## orthorhombic titanium monosilicide [No. 62], V_Ti–O complex
r2SCAN+rVV10 on rescaled r2SCAN geometries results
remark: not checked against measurements
common logarithm of the vacancy content per matrix atom that puts half of the O in O–vacancy complexes at 100 °C: -14.6
common logarithm of the vacancy content per matrix atom that puts half of the O in O–vacancy complexes at 400 °C: -8.3
common logarithm of the vacancy content per matrix atom that puts half of the O in O–vacancy complexes at 800 °C: -5.4